Simulation summary

crystal, symmetry, case, functional, remark, result
Al1 Ga3 P3 Sb1, "R3m, No. 160", -, PET-OMat-S (machine-learned potential), -, lowest optical phonon at the zone centre (negative if imaginary) 50.63 cm⁻¹; mean lattice thermal conductivity at 300 K 16.69 W/(m K); lattice thermal conductivity across the c axis at 300 K 19.55 W/(m K); lattice thermal conductivity along the c axis at 300 K 10.96 W/(m K); mean lattice thermal conductivity at 300 K with a single isotope of each element 17.10 W/(m K)
Co1 Zn1 Zr1, "Cmcm, No. 63", "+1.6% uniaxial deformation along [001], cell otherwise fixed", MACE-MPA-0 (machine-learned potential), without LO-TO splitting, highest zone-center phonon 220 cm-1
Ca3GaN3, P4/mmm, -, rev-vdW-DF2, -, volume 16 Å³/atom
P4 Sn3, "P-43m, No. 215", -, r²SCAN, -, hole mass (harmonic mean over directions) 0.408 m_e; shear modulus (Hill average) 32.04 GPa; Young's modulus (Hill average) 78.67 GPa; elastic constant C11 76.69 GPa; elastic constant C12 33.91 GPa